DFT results

LiCdSb (space group Pnma, No. 62) by r2SCAN+rVV10 => highest hole effective mass in any crystal direction 0.68 m0, VB1–VB2 splitting at the VBM 0.08 eV, minimum CB to CB+1 separation ΔE_min around the CBM 0.58 eV, smallest energy separation to the next band among states near the valence band maximum 0.00 eV, averaged effective mass of the heavier carrier type (electron or hole) 0.38 m0, e–h directional contrast 27.7
BaPb3SnS5 (space group R3m, No. 160) by r2SCAN+rVV10 => highest hole effective mass in any crystal direction 0.38 m0, VB1–VB2 splitting at the VBM 1.29 eV, minimum CB to CB+1 separation ΔE_min around the CBM 0.67 eV, smallest energy separation to the next band among states near the valence band maximum 0.58 eV, maximum electron or hole effective mass over all directions 0.61 m0
BiIBrCl (space group Pnma, No. 62) by r2SCAN+D3 => highest hole effective mass in any crystal direction 2.57 m0, hole DOS mass 4.20 m0, VB1–VB2 splitting at the VBM 0.00 eV, smallest energy separation to the next band among states near the valence band maximum 0.00 eV, limited DOS effective mass of electrons 1.71 m0
CrSeI (space group Pmmn) by r2SCAN+rVV10 => highest hole effective mass in any crystal direction 3.13 m0, VB1–VB2 splitting at the VBM 0.09 eV, minimum CB to CB+1 separation ΔE_min around the CBM 0.00 eV, smallest energy separation to the next band among states near the valence band maximum 0.00 eV
Zn3SeS2 (space group Pmn21) by DFT (r2SCAN) (remark: or more) => highest hole effective mass in any crystal direction 50 m0
CsNaSn2O3 (space group R32, No. 155) by r2SCAN+rVV10 => highest hole effective mass in any crystal direction 0.66 m0, VB1–VB2 splitting at the VBM 2.41 eV, minimum CB to CB+1 separation ΔE_min around the CBM 0.27 eV, smallest energy separation to the next band among states near the valence band maximum 2.30 eV
RbMnAs (space group P4/nmm) by r2SCAN+rVV10 (remark: or more) => highest hole effective mass in any crystal direction 50 m0
orthorhombic Ca2Si by r2SCAN+rVV10 => highest hole effective mass in any crystal direction 1.82 m0, VB1–VB2 splitting at the VBM 0.43 eV, minimum CB to CB+1 separation ΔE_min around the CBM 0.69 eV, smallest energy separation to the next band among states near the valence band maximum 0.33 eV, averaged effective mass of the heavier carrier type (electron or hole) 0.54 m0, e–h directional contrast 36.8
TlS (space group I4/mcm, No. 140) by DFT-PBE => highest hole effective mass in any crystal direction 1.46 m0, hole DOS mass 0.74 m0, VB1–VB2 splitting at the VBM 0.91 eV, smallest energy separation to the next band among states near the valence band maximum 0.85 eV, e–h directional contrast 3.9, averaged effective mass of the heavier carrier type (electron or hole) 0.69 m0 [experiment: hole mass 0.11 m_e (tetragonal, density-of-states)]
AgO (space group P21/c) by DFT (r2SCAN) => highest hole effective mass in any crystal direction 2.73 m0, VB1–VB2 splitting at the VBM 0.50 eV, minimum CB to CB+1 separation ΔE_min around the CBM 0.65 eV, smallest energy separation to the next band among states near the valence band maximum 0.00 eV, splitting between the spin-up and spin-down conduction band minima 0.00 eV, magnitude of the exchange splitting of the valence band edge 0.00 eV
Sr2PdO3 (space group Immm, No. 71) by DFT (r2SCAN) (remark: or more) => highest hole effective mass in any crystal direction 50 m0
LaFeN2 (space group I-42d) by r2SCAN+rVV10 => highest hole effective mass in any crystal direction 1.51 m0, VB1–VB2 splitting at the VBM 1.14 eV, minimum CB to CB+1 separation ΔE_min around the CBM 0.33 eV, smallest energy separation to the next band among states near the valence band maximum 0.91 eV
SbAs3Te6 (space group P3m1, No. 156) by DFT (r2SCAN) => highest hole effective mass in any crystal direction 0.35 m0, VB1–VB2 splitting at the VBM 0.63 eV, minimum CB to CB+1 separation ΔE_min around the CBM 0.22 eV, smallest energy separation to the next band among states near the valence band maximum 0.26 eV, electron Fermi surface complexity factor (r2SCAN) 9.3
CaZn2O3 (space group Pmn21, No. 31) by DFT (r2SCAN) => highest hole effective mass in any crystal direction 4.889 m0, VB1–VB2 splitting at the VBM 0.05 eV
CaMg4Sb2Te2 (space group R-3m, No. 166) by DFT (r2SCAN) => highest hole effective mass in any crystal direction 2.56 m0, VB1–VB2 splitting at the VBM 0.00 eV, minimum CB to CB+1 separation ΔE_min around the CBM 0.11 eV, smallest energy separation to the next band among states near the valence band maximum 0.00 eV, electron Fermi surface complexity factor (r2SCAN) 7.7
ordered ZnSn0.5Ge0.5O3 (space group R3, No. 146) by DFT (r2SCAN) => highest hole effective mass in any crystal direction 4.49 m0, VB1–VB2 splitting at the VBM 0.35 eV, minimum CB to CB+1 separation ΔE_min around the CBM 3.86 eV, smallest energy separation to the next band among states near the valence band maximum 0.01 eV
CaGeAsBr3 (space group P3m1, No. 156) by r2SCAN+rVV10 (remark: or more) => highest hole effective mass in any crystal direction 50 m0
KFeSe2 (space group C2/m, No. 12) by DFT (r2SCAN) => highest hole effective mass in any crystal direction 11.273 m0, VB1–VB2 splitting at the VBM 0.43 eV
BiBr (space group C2/m, No. 12) by r2SCAN+rVV10 => highest hole effective mass in any crystal direction 1.00 m0, VB1–VB2 splitting at the VBM 0.25 eV, minimum CB to CB+1 separation ΔE_min around the CBM 0.24 eV, smallest energy separation to the next band among states near the valence band maximum 0.16 eV, averaged effective mass of the heavier carrier type (electron or hole) 0.59 m0
LiMnAuTe2 (space group P3m1) by r2SCAN+rVV10 => highest hole effective mass in any crystal direction 3.42 m0, VB1–VB2 splitting at the VBM 0.06 eV, minimum CB to CB+1 separation ΔE_min around the CBM 0.10 eV, smallest energy separation to the next band among states near the valence band maximum 0.02 eV
Cd3In2Te5Cl2 (space group Pmma, No. 51) by r2SCAN+rVV10 => highest hole effective mass in any crystal direction 27.99 m0, VB1–VB2 splitting at the VBM 0.01 eV, minimum CB to CB+1 separation ΔE_min around the CBM 0.24 eV, smallest energy separation to the next band among states near the valence band maximum 0.00 eV, splitting between the spin-up and spin-down conduction band minima 0.00 eV, magnitude of the exchange splitting of the valence band edge 0.00 eV
LuAsOI (space group P-3m1) by DFT (r2SCAN) => highest hole effective mass in any crystal direction 3.13 m0, VB1–VB2 splitting at the VBM 0.67 eV, minimum CB to CB+1 separation ΔE_min around the CBM 0.96 eV, smallest energy separation to the next band among states near the valence band maximum 0.57 eV, avg. in-plane m_h* from r2SCAN 3.13 m0
InSb2S4Cl (space group C2/m, No. 12) by r2SCAN+rVV10 => highest hole effective mass in any crystal direction 4.57 m0, VB1–VB2 splitting at the VBM 0.28 eV, minimum CB to CB+1 separation ΔE_min around the CBM 0.03 eV, smallest energy separation to the next band among states near the valence band maximum 0.07 eV, hole effective mass averaged in the layer plane 0.97 m0
BeIn2Te4 (space group I-42m, No. 121) by r2SCAN+rVV10 => highest hole effective mass in any crystal direction 0.55 m0, VB1–VB2 splitting at the VBM 0.00 eV, minimum CB to CB+1 separation ΔE_min around the CBM 1.26 eV, smallest energy separation to the next band among states near the valence band maximum 0.00 eV
InTe (space group Cmc21) by DFT (r2SCAN) => highest hole effective mass in any crystal direction 1.48 m0, hole DOS mass 1.46 m0, VB1–VB2 splitting at the VBM 0.02 eV, smallest energy separation to the next band among states near the valence band maximum 0.00 eV, hole effective mass averaged in the layer plane 0.45 m0 [experiment: InTe (tetragonal, I4/mcm): hole mass 0.26 m_e]
Pb3SnS3I2 (space group P3m1, No. 156) by r2SCAN+rVV10 => highest hole effective mass in any crystal direction 0.52 m0, VB1–VB2 splitting at the VBM 0.88 eV, minimum CB to CB+1 separation ΔE_min around the CBM 0.98 eV, smallest energy separation to the next band among states near the valence band maximum 0.66 eV, hole effective mass averaged in the layer plane 0.21 m0
TlInS2-III (space group P63/mmc, No. 194) by DFT (r2SCAN) => highest hole effective mass in any crystal direction 2.19 m0, VB1–VB2 splitting at the VBM 1.00 eV, minimum CB to CB+1 separation ΔE_min around the CBM 1.00 eV, smallest energy separation to the next band among states near the valence band maximum 0.77 eV
SrMgSnS4 (space group I-4) by DFT (r2SCAN) => highest hole effective mass in any crystal direction 2.22 m0, VB1–VB2 splitting at the VBM 0.36 eV, smallest direct gap between the first and second conduction bands near the band edge 1.26 eV, smallest energy separation to the next band among states near the valence band maximum 0.28 eV, splitting between the spin-up and spin-down conduction band minima 0.00 eV, magnitude of the exchange splitting of the valence band edge 0.00 eV
CaCd2P2 (space group P-3m1) by DFT (r2SCAN) => highest hole effective mass in any crystal direction 0.58 m0, VB1–VB2 splitting at the VBM 0.00 eV, minimum CB to CB+1 separation ΔE_min around the CBM 0.09 eV, smallest energy separation to the next band among states near the valence band maximum 0.00 eV, averaged effective mass of the heavier carrier type (electron or hole) 0.48 m0
InTeBr (space group P21/c, No. 14) by r2SCAN+rVV10 => highest hole effective mass in any crystal direction 2.09 m0, VB1–VB2 splitting at the VBM 0.38 eV, minimum CB to CB+1 separation ΔE_min around the CBM 0.00 eV, smallest energy separation to the next band among states near the valence band maximum 0.24 eV, lightest in-plane hole effective mass 0.66 m0, in-plane hole effective mass anisotropy (max/min) 3.2
SrSnS3 (space group Pnma, No. 62) by DFT (r2SCAN) => highest hole effective mass in any crystal direction 32.41 m0, VB1–VB2 splitting at the VBM 0.04 eV, minimum CB to CB+1 separation ΔE_min around the CBM 0.00 eV, smallest energy separation to the next band among states near the valence band maximum 0.00 eV, splitting between the spin-up and spin-down conduction band minima 0.00 eV, magnitude of the exchange splitting of the valence band edge 0.00 eV
MnInAsSe (space group R3m, No. 160) by DFT (r2SCAN) => highest hole effective mass in any crystal direction 3.94 m0, VB1–VB2 splitting at the VBM 0.05 eV, minimum CB to CB+1 separation ΔE_min around the CBM 1.09 eV, smallest energy separation to the next band among states near the valence band maximum 0.01 eV